DFT results

AlI3 (space group Pnma) by r²SCAN+rVV10 → highest zone-centre vibrational wavenumber excluding the longitudinal-optical (LO) shift 417 1/cm, position of the strongest Raman peak between 120 and 400 cm⁻¹ 134 1/cm, absolute Raman efficiency of the dominant line in the 120–400 cm⁻¹ window 664.6 10⁻⁹ per cm and steradian, combined scattering efficiency of all Raman peaks from 120 to 400 cm⁻¹ (longitudinal optical phonons omitted) 758.6 10⁻⁹ per cm and steradian, area of the dominant Raman band in the 120–400 cm⁻¹ window normalised to the whole-spectrum area 40 %
CuLi2PSi (space group Pmm2) by r²SCAN → highest zone-centre vibrational wavenumber excluding the longitudinal-optical (LO) shift 469 1/cm, minimum optical vibrational frequency -102 1/cm
LaRh3Si2 (space group P6/mmm) by r²SCAN → highest zone-centre vibrational wavenumber excluding the longitudinal-optical (LO) shift 394 1/cm, minimum optical vibrational frequency 62 1/cm, frequency of La vibrating in phase with its periodic images 96 1/cm
AlBrI2 (space group Cmc21) by r²SCAN+rVV10 → highest zone-centre vibrational wavenumber excluding the longitudinal-optical (LO) shift 410 1/cm, position of the strongest Raman peak between 120 and 400 cm⁻¹ 155 1/cm, absolute Raman efficiency of the dominant line in the 120–400 cm⁻¹ window 433.9 10⁻⁹ per cm and steradian, combined scattering efficiency of all Raman peaks from 120 to 400 cm⁻¹ (longitudinal optical phonons omitted) 504.3 10⁻⁹ per cm and steradian, area of the dominant Raman band in the 120–400 cm⁻¹ window normalised to the whole-spectrum area 42 %